[DFT-r2SCAN] AgPdLaMg [#160], (11-20) facet, 4.6-Å-thick slab: electronic density of states near the Fermi level (within about 0.2 eV) = 0.453 states/eV per atom
[r2SCAN+rVV10] CuSiO3 [Pmma], Mo substituting for Cu, 1 in 6 (remark: not the ground state): unit-cell parameter a = 8.771 angstrom, unit-cell parameter b = 2.836 angstrom, c = 4.659 angstrom, mean distance between the dopant and its 4 nearest neighbours = 2.001 angstrom, volume change per atom = 3.453 %
[DFT-HSE06] VW5Mo6 [Immm], neutral V-on-Mo antisite (next to 1 V and 7 W), 24-atom cell, from the pure elements (remark: doubtful: it includes the strain energy of another functional's geometry): E_form = -0.3 eV
[DFT-r2SCAN] BeGaAlTe4 [I-4]: unit-cell parameter a = 5.872 angstrom, c = 11.80 angstrom
[optPBE-vdW] ZrHf4S8Te2, isolated sheet: ionization potential (IP) = 5.3 eV
[DFT-PBEsol] Heusler AlCo2Nb [#225], Ir_{Co}, 1-in-16 replacement: electronic density of states near the Fermi level (within about 0.4 eV) = 0.567 states/eV per atom, degree of spin polarisation around EF = 0.91 %, total spin magnetic moment of the cell = 15.69 μ_B, largest single-site spin moment (m_max) = 1.085 μ_B
[DFT-HSE06] In4CuPd5 [#123], (110) facet, 6.8-Å-thick slab: E_vac − EF = 4.5 eV
[DFT (LDA)] Pd2RuFeSc4 [#123]: theoretical bandgap energy = 0.0 eV
[PBE0] BaCuCrTe3 [P21/m]: magnetization M = 0.5 μB per atom
[DFT-r2SCAN] Tl2PdF6 [#225]: volume per atom = 17 Å^3/atom
[r2SCAN+SOC] Sn2Rh [#140], Ag_{Rh}, 1-in-8 replacement (remark: doubtful): energy of substitution = 1.6 eV
[MACE-MPA-0 (machine-learned potential)] Fe4RuTi5 [#123]: Hill-averaged shear modulus GH = 102.7 GPa, Young's modulus (Voigt–Reuss–Hill average) = 259.8 GPa, elastic modulus C11 = 359.1 GPa, elastic modulus C12 = 86.35 GPa, elastic modulus C13 = 100.6 GPa, elastic modulus C33 = 366.3 GPa
[EAM (force field)] Ni2Pt3Pd3Co4 [#1]: volume per atom = 13 Å^3/atom
[r2SCAN+D3(BJ)] Mo3VS6Se2 [Cm], neutral V interstitial, 24-atom cell (remark: doubtful: the cells may differ in a second way, such as a distortion that only some of them made, so their differences needn't come from the stated change): electronic density of states near the Fermi level (within about 0.4 eV) = 0.258 states/eV per atom
[PET-OMat-S (machine-learned potential)] ordered Pt3Si0.25Ge0.75 [#111]: highest phonon frequency at q = 0 for the cell used in the calculation = 362.6 cm-1
[DFT-HSE06] W6Ta [#139], (101) facet, 9.4-Å-thick slab: E_vac − EF = 4.0 eV
[EV93] B4PAs2Sb [#8], (010) facet, 5.1-Å-thick slab: E_vac − EF = 5.1 eV
[DFT-r2SCAN] orthorhombic perovskite AlScO3, Sn_{Sc}, 1-in-8 replacement: total spin magnetic moment of the cell = 1 μ_B, largest single-site spin moment (m_max) = 0.224 μ_B
[N12] Ti2TaC2N [P-3m1], (10-10) surface, 8.0 Å film (remark: doubtful: it includes the strain energy of another functional's geometry): E_surf = 3.6 J m⁻²
[DFT-r2SCAN] WMoGeSi3 [P4/mmm], neutral Si vacancy (next to 1 Mo, 5 Si and 4 W), 48-atom cell, from the pure elements: E_form = 2.8 eV
[vdW-DF2] Pb4Mg3Se7 [#12]: directional harmonic mean hole mass ⟨1/mh*⟩⁻¹ = 0.374 m₀
[vdW-DF2] Hf2Sb [#139], Bi_{Sb}, 1-in-16 replacement: electronic density of states near the Fermi level (within about 0.4 eV) = 0.720 states/eV per atom
[DFT-r2SCAN] HgCu2SiS4 [#121], (100) facet, 10.8-Å-thick slab: E_surf = 0.7 J m⁻²
[r2SCAN+rVV10+SOC] Sn5Ge3Si4 [#6], Bi_{Sn} (site 5 of 5), 1-in-10 replacement: electronic density of states near the Fermi level (within about 0.4 eV) = 0.182 states/eV per atom
[HISS] InZnAu4Sr [#119], (100) facet, 7.1-Å-thick slab (remark: doubtful): electronic density of states near the Fermi level (within about 0.2 eV) = 0.288 states/eV per atom
[PBEsol+SOC] FeNbP [#62], (010) facet, 3.6-Å-thick slab: magnetization M = 0.3 μB per atom
[HSE06+D3(BJ)] 1T-VSe2: magnetization M = 0.4 μB per atom
[WC] PbBa4At4 [#12], (110) facet, 9.6-Å-thick slab: electron affinity χ = 2.6 eV
[DD-RSH-CAM] AlAsSe3 [#12], v_{Se}^× (next to 3 Al), 30-site supercell: theoretical widest gap in the density of states around EF = 1.471 eV, theoretical HOMO-LUMO energy gap ΔEHL = 1.471 eV
[DFT-r2SCAN] V5Se4 [#87], Si_{V} (12-fold site), Si doping level: 6.67%: unit-cell parameter a = 9.400 angstrom, c = 3.439 angstrom, mean distance between the dopant and its 12 nearest neighbours = 2.618 angstrom, volume change per atom = 5.955 %
[PET-OMat-S (machine-learned potential)] chalcopyrite InAgTe2, Cd_{In}, 1-in-8 replacement: energy of substitution = 0.3 eV
[r2SCAN+D3(BJ)-ATM] VMgN2 [#166], (11-20) facet, 8.7-Å-thick slab: theoretical bandgap energy = 0.0 eV